r2SCAN+rVV10 gives hexagonal InSc2Te (P63/mmc) a D(E) averaged from about 0.2 eV below to about 0.2 eV above EF of 0.597 states/eV per atom.
DFT (LDA) predicts that trigonal SnReS2Se2 (P-3m1) has a D(E) averaged from about 0.2 eV below to about 0.2 eV above EF of 0.733 states/eV per atom, a spin polarization near EF of 24.39 % and a largest local spin magnetic moment μ_spin of 0.486 μB.